First-principles data

Sc3Pd2PtIn3 [P-62m] by r2SCAN => imaginary dielectric function ε_2 (interband only) at 0.5 eV 27, imaginary dielectric function ε_2 (interband only) at 0.75 eV 25, imaginary dielectric function ε_2 (interband only) at 1 eV 32, imaginary dielectric function ε_2 (interband only) at 1.25 eV 26, imaginary dielectric function ε_2 (interband only) at 1.5 eV 25, imaginary dielectric function ε_2 (interband only) at 2 eV 24
Sc10Ge6C [P-31m] by r2SCAN => imaginary dielectric function ε_2 (interband only) at 0.5 eV 25, imaginary dielectric function ε_2 (interband only) at 0.75 eV 23, imaginary dielectric function ε_2 (interband only) at 1 eV 23, imaginary dielectric function ε_2 (interband only) at 1.25 eV 24, imaginary dielectric function ε_2 (interband only) at 1.5 eV 22, imaginary dielectric function ε_2 (interband only) at 2 eV 16